DFT results

Formula, Space group, Method, Result
As3Ni4PdY2, "P-4m2, #115", r²SCAN, field gradient Vzz (Y) -1.35 ×10²¹ V/m²; field gradient's asymmetry (Y) 0.12
Y6SnGe2S3, C2/m, HSE06, theoretical band gap 0.0 eV
MnNiSi2Zr, "I-4m2, #119", r²SCAN, elastic constant (C11) 234 GPa; elastic constant (C12) 111 GPa; elastic constant (C13) 92.9 GPa; elastic constant (C33) 251 GPa; elastic constant (C44) 87.2 GPa; elastic constant (C66) 81.0 GPa
BiN2Sc3, "P63/mmc, #194", r²SCAN, reflectance (450 nm) 36 %; reflectance (550 nm) 53 %; reflectance (633 nm) 57 %; reflectance (650 nm) 59 %
O3ReSr, "C2/m, #12", HSE06, theoretical band gap 1.8 eV
CoNiGe, Pnma, r²SCAN, shear modulus 73.0 GPa; Young's modulus 193 GPa; Poisson ratio 0.32; density 9.17 g/cm³; hydrostatic bulk modulus 182 GPa; universal anisotropy index 0.14
BaLa3S4, "P63/mmc, #194", r2SCAN+rVV10, states at the Fermi level per eV per atom of its element (Ba 5d) 0.44; states at the Fermi level per eV per atom of its element (La 5d) 0.80; states at the Fermi level per eV per atom of its element (La 4f) 0.18; states at the Fermi level per eV per atom of its element (S 3p) 0.056
Ca8Sb5P, I-4, r2SCAN+rVV10, plasma frequency 1.91 eV; rms Fermi velocity 2.45 ×10⁵ m/s; resistivity times mean free path 37.5 ×10⁻¹⁶ Ω m²; lowest plasma frequency 1.82 eV; highest plasma frequency 1.96 eV; resistivity times mean free path along best axis 34.9 ×10⁻¹⁶ Ω m²
cubic GaSe8V4, -, r²SCAN, wavelength (dip in reflectance) 400 nm; reflectance (dip in reflectance) 34 %
C6H4CuN4O2, P21/c, r2SCAN+rVV10, "electrons per atom (filled shells, N 2p) 3.3; band centre from the valence band top (filled shells, N 2p) -5.11 eV; electrons per atom (filled shells, H 1s) 0.7; band centre from the valence band top (filled shells, H 1s) -6.37 eV"
YP3O9, P21/m, r²SCAN, hole mass (along c) 4.9 m_e; hole mass (along b) 16 m_e
YNiRu2C, P4/mmm, r²SCAN, mean interband ε2 from 800 to 2500 nm 23
C3Hf2Mo2, "C2/m, #12", r²SCAN, reflectance (450 nm) 47 %; reflectance (550 nm) 50 %; reflectance (633 nm) 48 %; reflectance (650 nm) 48 %
AlCrSe3, "P21/m, #11", r2SCAN+rVV10, hole density of states mass 2.2 m_e; effective density of valence states at 300 K 8.5e+19 per cm³; distance to the next valence band of its spin 0.06 eV
triple perovskite Ba3LiO9Os2, -, r²SCAN, interband ε2 (3 eV) 3.3; interband ε2 (5 eV) 2.1
BaPd3S4, Pm-3n, r²SCAN, nearest neighbours (Pd–S) 2.43 Å; nearest neighbours (Ba–S) 2.97 Å
BPt5Y2, "Cm, #8", r²SCAN, energy of formation -1.0 eV per atom
Ag2GaSc4Zn, "R-3m, #166", r²SCAN, interband ε2 (3 eV) 8.7; interband ε2 (5 eV) 6.7
GaNpCl4, R-3m, r2SCAN+rVV10 shifted to the HSE06 gap, onset of direct absorption at 1 per μm 3.67 eV; theoretical onset above band gap 0.27 eV; onset of direct absorption at 10 per μm 4.67 eV; direct absorption at 589 nm 0.00 per μm; efficiency of an ideal solar cell 0.5 μm thick by direct absorption 0.4 %
Ag2Mg4Y, "Cmmm, #65", r²SCAN, states at the Fermi level 0.48 per eV per atom
Sr2Ga2Sn3, C2/m, r²SCAN, elastic constant (C11) 73.7 GPa; elastic constant (C12) 38.8 GPa; elastic constant (C13) 19.1 GPa; elastic constant (C22) 71.6 GPa; elastic constant (C23) 36.9 GPa; elastic constant (C33) 71.0 GPa
AsBaO6V, "P21/c, #14", r²SCAN, distance to the next valence band 0.00 eV
BaCe2CoS5, I4/mcm, r²SCAN, net moment 0.0 μB per atom
Bi2CrO6Zn, "P1, #1", r2SCAN+U, electron mass (at 10° from [10−1]) 1.6 m_e; electron mass (at 19° from [1−10]) 3.3 m_e; electron mass (at 11° from [111]) 6.7 m_e